Calculations on InBS3 (space group #2) with r2SCAN+rVV10 yield a V/N of 19.5 A^3/atom.